Calculated properties

Calculations on breakdown of CHCHO already adsorbed on ruthenium (0001) into HCO* and CH* with r²SCAN+rVV10//rev-vdW-DF2 (remark: the same calculation in rev-vdW-DF2 missed its lab check) yield an activation energy (Ea) relative to the adsorbed reactant state of 0.44 eV. With optB88-vdW//rev-vdW-DF2, we obtain for H2O* → OH* + H* on Ir(111) precovered with 13.6 F/nm² (supercell area of 1.03 nm²) (remark: the same calculation in rev-vdW-DF2 missed its lab check on clean surfaces' barriers) an activation energy (Ea) relative to the adsorbed reactant state of 1.96 eV, a reverse Ea relative to isolated adsorbed products of 0.59 eV and a transition-state energy relative to that on the clean surface, both referenced to the gas phase of -0.33 eV.